[ωB97X-D3(BJ)] the gas-phase oxidative addition Rh(acac)(cod) + NH3 → RhH(acac)(NH2)(cod), acac: acetylacetonate, cod: 1,5-cyclooctadiene: net charge on the Rh atom in reactant 1 by Hirshfeld partitioning = 0.34 e, separation between the N and H atoms of the second reactant's reacting bond = 1.01 Å, second-reactant Mayer bond order for the N–H bond that undergoes reaction = 1.00, q(N) (Hirshfeld, second reactant) = -0.33 e
[r²SCAN+rVV10] dried amorphous SiO2, with strained, exposed Si and 1.4 free OH per nm², N atom (in C2H6N; bonded to 2 C, and to Si of the surface) of reacted SiH(NMe2)3 (split into C4H13N2Si (on O) and C2H6N (on Si)), coverage 0.69 per nm² (remark: one small patch, and a learned potential made the glass; the surface is metastable, as it has a lower form; other products may be lower): length of the N–C bond = 1.45 Å, distance from adsorbate N to the bonded surface Si atom = 1.69 Å, height h above the top non-H atom of the adsorbate-free slab = 0.0 Å
[r²SCAN+rVV10] non-polar orthorhombic (Pbcn) HfO2 with Fe on 12.5% of the cation sites and compensating vacancies on 3.12% of the O sites, stress-free, one quasi-random Hf28Fe4O62 cell: mean Fe charge state from Bader partitioning, positive for electron loss = 1.86 e, mean Hf charge state from Bader partitioning, positive for electron loss = 2.73 e, mean O charge state from Bader partitioning, positive for electron loss = -1.35 e
[LAK on r²SCAN geometries] a-InGaZnO (In:Ga:Zn = 3:1:2), metal with the most spin at an O vacancy (charge +1) (remark: not checked against measurements; a learned potential made the glass; the isotropic part lacks core polarization; such forms are almost never the stable ones; most sites may ionize in a larger cell): isotropic ¹¹⁵In hyperfine coupling (mean over 10 sites where that is In) = 3279 MHz, minimum isotropic ¹¹⁵In hyperfine coupling constant among 10 sites where that atom is In = 1599 MHz, maximum ¹¹⁵In a_iso across the 10 sites where that metal is indium = 5934 MHz, scatter (1σ) of the isotropic ¹¹⁵In hyperfine coupling (over 10 sites where that is In) = 1382 MHz
[harmonic transition-state theory on rev-vdW-DF2] reaction SiH3I* → SiH2I* + H* on Si-terminated ZrSi2(021) (axes c < a < b) (remark: this method missed its lab check on barriers): log10(kf/s⁻¹) at 200 °C = 11.3, log10(kf/s⁻¹) at 300 °C = 11.6, log10(kf/s⁻¹) at 400 °C = 11.8, log₁₀(k_−1/s⁻¹), reverse step, per site with θ = 1 for each reacting adsorbate, T = 300 °C = 0.9, log10 γ at 300 °C, γ = reaction probability per gas-surface collision = -0.3
[DFT-r2SCAN] C in Fd-3m, O on C's site, charge -2 (remark: such values missed their lab check): ΔEB(C 1s) relative to the perfect crystal (initial state, mean of 2 atoms 1.4 Å from the defect centre) = -0.22 eV, initial-state C 1s BE shift vs. pristine bulk (one atom at 2.1 Å from the defect center, lower-valued of 2 distinct environments there) = -5.28 eV, initial-state C 1s core-level shift (CLS, binding-energy scale) from pristine bulk for one atom in the shell 2.1 Å from the defect center, higher in value of the shell's 2 site classes = -5.15 eV, ΔEB(C 1s) relative to the perfect crystal (initial state, mean of 4 atoms 2.3 Å from the defect centre) = -1.35 eV, ΔEB(C 1s) relative to the perfect crystal (initial state, mean of 2 atoms 2.5 Å from the defect centre) = -1.15 eV, initial-state C 1s core-level binding energy shift relative to the pristine crystal, averaged over 2 atoms at 2.6 Å from the defect center (lower value of 2 inequivalent site types at that distance) = -1.94 eV
[scalar-relativistic r²SCAN] an isolated pair of neutral Ge and Tl atoms, lowest electronic state found, spin-unrestricted: number of unpaired electrons (nα − nβ) at r = 0.9 Å = 1, number of unpaired electrons (nα − nβ) at r = 1 Å = 1, number of unpaired electrons (nα − nβ) at r = 1.1 Å = 1, number of unpaired electrons (nα − nβ) at r = 1.2 Å = 1, number of unpaired electrons (nα − nβ) at r = 1.3 Å = 1, number of unpaired electrons (nα − nβ) at r = 1.4 Å = 1
[transition-state theory on HSE06-D3(BJ)//r²SCAN+rVV10] amorphous Al2O3 with 7.2×10¹⁴ OH/cm², reaction O-H* + RuCpEt(CO)2 → O-Ru(C5H5)(CO)2* + C2H6 (RuCpEt(CO)2 = dicarbonyl(cyclopentadienyl)(ethyl)ruthenium), 1.11 nm² periodic slab, gas held at 10 Pa (remark: r2SCAN+rVV10 missed its lab check on sticking probabilities; includes a surface proton's move; one patch of a glass that a learned potential made; the saddle may be that of another motion; the slab has a lower form; with estimated vibrations): log10 of the forward rate constant from the adsorbed state (s⁻¹) at 250 °C = -4.1
[DFT-r2SCAN] a-InZnO (In:Zn = 1:2), O atom (bonded to 1 In and 2 Zn; 3.74 Å from the defect) at interstitial H (charge -1; as a hydroxyl; nearest metals Zn at 2.5 Å, Zn at 2.5 Å, In at 2.5 Å, Zn at 2.6 Å and Zn at 2.8 Å) (remark: such values missed their lab check; a learned potential made the glass; metals trap two of the electrons, and in HSE06 such forms are almost never as stable as charge +1): ¹⁷O quadrupole coupling C_Q (eQV_zz/h) = 3.47 MHz, electric field gradient asymmetry parameter = 0.66
[PBE0-D3(BJ)//ωB97X-D3(BJ)] gas-phase dissociative ionization e⁻ + Ti(CH2SiMe3)Cl3 → Ti(CH2SiMe3)Cl2⁺ (rearranged) + Cl + 2 e⁻ (remark: not checked against measurements): thermodynamic threshold (T = 0 K) = 10.86 eV
[optB88-vdW//rev-vdW-DF2] the reaction SiCl2I2* → SiCl2I* + I* on Si-terminated C54-TiSi2(111) (remark: not checked against measurements): reaction energy relative to isolated adsorbed species, without coadsorbate interactions = -1.12 eV
[r²SCAN+rVV10] amorphous hydrogenated silicon carbonitride (a-SiCN:H) containing 21 at.% hydrogen (Si46N32C26H28 model), reaction Si-C + H2O → Si-OH + H-C of one molecule with one Si-C bond, at one 1.92 Å bond picked for a low transition state, with the attacked Si bonded to 2 N and 2 C, and the leaving C to 1 H and 3 Si at angles of 84°, 111° and 113° to the bond, before the molecule comes (remark: the glass is a bond-switching model): QTAIM charge of the attacked Si center = 2.89 e, q_Bader(leaving C) = -2.12 e